First-principles data

- Cs2SbOF5 [I4mm], (100) surface, 6.3 Å film: r²SCAN computed bandgap energy 4.2 eV
- MgCdSTe [P4/mmm]: HSEsol+SOC computed bandgap energy 0.0 eV
- Rh8 Sb2 Zr1(001) surface [Immm], 18.2-Å-thick slab: HSE computed bandgap energy 0.0 eV
- Co2 Ni1 Te6 [P-31m], 2D slab, 1 layer thick: vdW-DF computed bandgap energy 0.0 eV